At the rev-vdW-DF2//r²SCAN+rVV10 level, an inhibitor layer of butanoic acid (bound by nPrCOOH → C4H7O* + O* + ½ H2) on clean W(110) surface (1.48 nm² surface unit cell) (remark: r2SCAN+rVV10 missed its lab check on layers' densities and losses; the first product reacted further) shows a reaction energy per added molecule (from 4 to 4.7 per nm²) of -1.61 eV.

According to rev-vdW-DF2//r²SCAN+rVV10, an inhibitor layer of isopropanol (bound by iPrOH + OH* → C3H7O* + H2O) on a-HfO2 with a surface OH coverage of 6.7 per nm² (1.19 nm² surface unit cell) (remark: r2SCAN+rVV10 missed its lab check on layers' densities and losses; one patch of a glass that a learned potential made; the full layer is unfavourable at 200 °C and 100 Pa) has a reaction energy per added molecule (from 4.2 to 5 per nm²) of 0.51 eV and a reaction energy per added molecule (from 5 to 5.9 per nm²) of 1.44 eV.

At the r²SCAN+rVV10 on rev-vdW-DF2 geometries level, an ordered monolayer of the phosphonic acid C12H27O3P (R-PO(OH)2 → RPO3H* + ½ H2, R = dodecyl) on bare Cu(100) surface (remark: not checked against measurements; a small difference, which magnifies errors) shows a reaction energy per added molecule (on going from 3.94 to 4.51 per nm², negative if favourable) of -4.2 eV.

According to optB88-vdW on rev-vdW-DF2 geometries, an ordered monolayer of the carboxylic acid C5H10O2 (R-COOH → RCOO* + ½ H2, R = butyl) on bare Ru(0001) (remark: not checked against measurements; a small difference, which magnifies errors) has a reaction energy per added molecule (on going from 3.97 to 4.54 per nm², negative if favourable) of -2.9 eV and a reaction energy per added molecule (on going from 4.54 to 5.29 per nm², negative if favourable) of -0.9 eV.

At the r²SCAN+rVV10 level, an inhibitor layer of aniline (bound by aniline + OH* → C6H6N* + H2O) on a-TiO2 with a surface OH coverage of 4.1 per nm² (1.46 nm² surface unit cell) (remark: this method missed its lab check on layers' densities and losses; one patch of a glass that a learned potential made; the full layer is unfavourable at 200 °C and 100 Pa) shows a reaction energy per added molecule (from 2 to 2.7 per nm²) of 0.55 eV and a reaction energy per added molecule (from 2.7 to 3.4 per nm²) of 0.65 eV.

At the r²SCAN+rVV10 level, an inhibitor layer of (dimethylamino)dimethyl(octyl)silane (bound by SiMe2(nOct)(NMe2) + H* → SiC10H23* + C2H7N) on a-SiO2 with a surface OH coverage of 4.1 per nm² (1.45 nm² surface unit cell) (remark: this method missed its lab check on layers' densities and losses; one patch of a glass that a learned potential made; the slab has a lower form) shows a reaction energy per added molecule (from 0 to 0.7 per nm²) of -1.47 eV, a reaction energy per added molecule (from 0.7 to 1.4 per nm²) of -1.33 eV, a reaction energy per added molecule (from 1.4 to 2.1 per nm²) of -1.03 eV, a reaction energy per added molecule (from 2.1 to 2.8 per nm²) of -1.06 eV and a reaction energy per added molecule (from 2.8 to 3.4 per nm²) of -0.58 eV.

At the BEEF-vdW on rev-vdW-DF2 geometries level, an ordered monolayer of the phosphonic acid C12H11O3P (R-PO(OH)2 → RPO3H* + H*, R = biphenyl-4-yl, H* on a surface anion) on bare α-Al2O3(0001) (remark: not checked against measurements; a small difference, which magnifies errors; at one density or more, protons moved, so the layer isn't quite the equation's product; at one density or more, includes a rearrangement of the surface) shows a reaction energy per added molecule (on going from 2.56 to 3.41 per nm², negative if favourable) of -1.4 eV and a reaction energy per added molecule (on going from 3.41 to 5.11 per nm², negative if favourable) of -2.0 eV.

According to r²SCAN+rVV10 on rev-vdW-DF2 geometries, an ordered monolayer of the thiol C10H5F17S (R-SH → RS* + H*, R = 1H,1H,2H,2H-perfluorodecyl, H* on a surface anion) on uncoated Cu2O(111) substrate (remark: not checked against measurements; a non-stoichiometric surface may be more stable; a small difference, which magnifies errors; at one density or more, includes a rearrangement of the surface) has a reaction energy per added molecule (on going from 1.61 to 2.15 per nm², negative if favourable) of -3.5 eV and a reaction energy per added molecule (on going from 2.15 to 3.23 per nm², negative if favourable) of -2.3 eV.